PBEsol predicts that Si₂VMo₂N₅ (space group R3m, #160) (+1.5% axial strain in the [0001] direction) has an average DOS within approximately ±0.2 eV of the Fermi level of 0.410 states/eV per atom, an E(ε) − E(0) of 3.519 meV/atom and a uniaxial normal stress (compression negative) of 8.569 GPa.